Calculated properties

At the MACE-MPA-0 (machine-learned potential) level, luzonite AlGa3As4 in P-43m shows an enthalpy of mixing ΔH_mix from the F-43m end members AlAs and GaAs of -1.264 meV per atom. At the MACE-MPA-0 (machine-learned potential) level, aluminum gallium arsenide (Al3GaAs4) in P-43m shows an enthalpy of mixing ΔH_mix from the F-43m end members AlAs and GaAs of -1.957 meV per atom.